Computed values

| formula | symmetry | system | method | valence band maximum below the vacuum level [eV] |
|---|---|---|---|---|
| Ga4BAs4Sb (11-20) surface | R3m, rhombohedral | 5.9 Å slab | HSE06 | 5.1 |
| MgMnF4 (001) surface | C2/c, monoclinic | 5.5 Å slab | HSE06 | 7.3 |
| lithium oxide (Li2O) | P4_2/mnm, tetragonal | (001) face, 13.8 Å slab | mTASK | 4.7 |
| Tl2HgBr4 | C2/m | (001) surface, 7.4 Å film | r²SCAN | 6.0 |
| MgCdZn2Te4 (11-20) surface | R3m, rhombohedral | 4.4 Å slab | HSE06 | 6.1 |
| Li4SrBi2 (11-20) surface | R-3m, rhombohedral | 9.5 Å slab | r²SCAN | 3.9 |
| Bi2OSF2 (110) surface | Pmc2_1, orthorhombic | 3.4 Å slab | LDA | 6.3 |
| CrPO5 | - | atomically thin sheet | r2SCAN+rVV10 | 7.6 |
| Mg2Zn3SSe4 | Cm | (010) surface, 4.0 Å film | HSE06 | 6.8 |
| In3Ga2As3Sb2 (010) surface | Imm2, orthorhombic | 8.7 Å slab | BEEF-vdW | 4.7 |
| Sr2CdO3 (11-20) surface | P-3m1, trigonal | 10.6 Å slab | r²SCAN | 3.8 |
| LaHBr2 | P6_3/mmc, hexagonal | atomically thin sheet, 2 monolayers | LDA | 7.2 |